{"compound": "In3AsSe3", "space_group": "#160", "method": "r2SCAN+rVV10", "density ρ [g/cc]": 5.46, "decomposition energy ΔEd (compound minus competing phases) [meV/atom]": 1, "cohesive energy of the solid [eV/atom]": 3.31}
{"compound": "ordered Mg0.4Cd0.6Se", "space_group": "#36", "method": "HSE06 hybrid DFT", "E_form [eV/atom]": -1.02}
{"compound": "AgCNO", "space_group": "#63", "method": "r2SCAN+rVV10", "E_form [eV/atom]": 0.37}
{"compound": "SnHgAg2Se4", "space_group": "#82", "system": "no spin", "method": "r2SCAN+rVV10", "E_form [eV/atom]": -0.27}
{"compound": "CuAsSe", "space_group": "#62", "method": "r2SCAN meta-GGA", "computed VBM–CBM gap [eV]": 0.00}
{"compound": "V5S4", "space_group": "#87", "method": "DFT (PBEsol)", "E_form [eV/atom]": -1.05}
{"compound": "Sc3Cu", "space_group": "Pnma", "method": "r2SCAN meta-GGA", "shear modulus μ [GPa]": 37, "Young modulus [GPa]": 92}
{"compound": "BeTe", "space_group": "F-43m", "method": "HSE06 hybrid DFT", "computed smallest direct gap [eV]": 4.48, "computed band gap with SOC [eV]": 2.35, "measured": "smallest direct gap 4.1 eV (zinc blende, 300 K, optical reflection), band gap 2.8 eV (indirect)"}
{"compound": "AuGd", "space_group": "#63", "method": "r2SCAN meta-GGA", "shear modulus μ [GPa]": 23, "Young modulus [GPa]": 64}
{"compound": "ZrBa2O3", "space_group": "#71", "system": "(105) slab", "method": "r2SCAN+rVV10", "E_surf [J m⁻²]": 0.93}
{"compound": "HgMoO4", "space_group": "C2/c", "method": "an optimally tuned hybrid (PBE-based)", "tuned fraction of short-range exact exchange [%]": 20.1, "spread of the Wannier function used for tuning [Å²]": 1.04}
{"compound": "SnNb2O6", "space_group": "C2/c", "method": "derived from HSE06, and from the study of self-trapping (r2SCAN, with the carrier's self-interaction removed), with any spin-orbit correction", "computed electron polaron level relative to the valence band maximum, with any spin-orbit correction to Eg [eV]": 1.59}
{"compound": "MgGd3O", "space_group": "#221", "system": "(100) slab", "method": "r2SCAN meta-GGA", "remark": "on the Gd2O side of (100), with the saddle 0.05 eV below the gas", "activation barrier Ea for dissociative adsorption of H2(g) calculated with the r2SCAN functional [eV]": 0}
{"compound": "Cd2OS", "space_group": "#122", "method": "r2SCAN meta-GGA", "ionisation energy of a hydrogen-like donor [meV]": 13.6, "donor Bohr radius [angstrom]": 48.5, "total (electronic + ionic) dielectric constant ε0 for screening of a point charge": 10.9}
{"compound": "V8Ca7LiO16", "space_group": "#12", "method": "HSE06 hybrid DFT", "total magnetic moment per atom [Bohr magnetons per atom]": 0.00}
{"compound": "W12In11CoO48", "space_group": "#65", "method": "r2SCAN+U", "average volume per atom [Å^3/atom]": 12.0}
{"compound": "Rh4Fe3Si", "space_group": "#166", "system": "(11-20) slab", "method": "RPBE", "adsorption energy of atomic carbon at the GGA-RPBE level [eV]": 2.20, "adsorption energy of atomic oxygen at the GGA-RPBE level [eV]": -0.28, "RPBE adsorption energy of C relative to that of O [eV]": 2.479}
{"compound": "HgAg2GeSeS3", "space_group": "#31", "method": "a learned potential, on slabs that it relaxed and DFT didn't", "⟨γ⟩_Wulff (MLIP-relaxed slabs, not DFT-relaxed) [J m⁻²]": 0.37, "percentage area of the dominant form in the equilibrium habit, from slabs optimised with a machine-learned interatomic potential and not DFT [%]": 39, "equilibrium morphology flatness from MLFF-optimised slabs without DFT re-optimisation": 1.161, "elongation of the Wulff construction from slabs optimized with a machine learning interatomic potential but not with DFT": 1.48, "Wulff particle sphericity Ψ (surface slabs relaxed by a machine-learning force field, not DFT)": 0.88}
{"compound": "HgAg2I2", "space_group": "#166", "method": "optB86b-vdW", "computed VBM–CBM gap [eV]": 0.90}
{"compound": "Al2CuV", "space_group": "#123", "method": "r2SCAN meta-GGA", "compression modulus [GPa]": 125}
{"compound": "TiRh2Cu", "space_group": "P4/mmm", "method": "r2SCAN meta-GGA", "total magnetic moment per atom [Bohr magnetons per atom]": 0.00}
{"compound": "Ta5Mo3", "space_group": "Im-3m", "method": "r2SCAN meta-GGA", "density ρ [g/cc]": 14.61, "decomposition energy ΔEd (compound minus competing phases) [meV/atom]": 47, "cohesive energy of the solid [eV/atom]": 7.21, "DOS(EF) [per eV per atom]": 1.02}
{"compound": "Al3Sc9O2", "space_group": "#164", "method": "DFT (PBEsol)", "E_form [eV/atom]": -1.16}
{"compound": "YInN2", "space_group": "Pmma", "method": "r2SCAN meta-GGA", "shear modulus μ [GPa]": 50, "Young modulus [GPa]": 134}
{"compound": "olivine Mn2GeO4", "system": "ion: Cu, by: interstitial, directions: 1", "method": "a search for hops corrected in HSE06 (with a learned potential, which alone relaxed some or all structures)", "Em (Cu_i, lowest-barrier path, HSE06) [eV]": 0.973}
{"compound": "double perovskite TaScCa2O6", "method": "r2SCAN meta-GGA", "average volume per atom [Å^3/atom]": 12.2}
{"compound": "Zr2CrO6", "space_group": "#2", "system": "(100) slab", "method": "r2SCAN+U+rVV10", "ionisation energy [eV]": 6.85}
{"compound": "Al5Ba3", "space_group": "#194", "method": "r2SCAN meta-GGA", "shear modulus μ [GPa]": 23, "Young modulus [GPa]": 57}
{"compound": "AlKSe2", "space_group": "#140", "method": "r2SCAN meta-GGA", "shear modulus μ [GPa]": 18, "Young modulus [GPa]": 45}
{"compound": "ordered ZnGe0.5Si0.5P2", "space_group": "#82", "method": "r2SCANh", "total magnetic moment per atom [Bohr magnetons per atom]": 0.00}
{"compound": "Al5Fe", "space_group": "#140", "method": "r2SCAN meta-GGA", "total magnetic moment per atom [Bohr magnetons per atom]": 0.00}
{"compound": "Ga4Au4Ca3", "space_group": "#71", "method": "r2SCAN meta-GGA", "average volume per atom [Å^3/atom]": 20.6}